NdHO in P4/nmm by r2SCAN shifted to the HSE06 gap → RI at 589 nm (polarization ⊥ c) 2.16, refractive index nc at 589 nm 2.13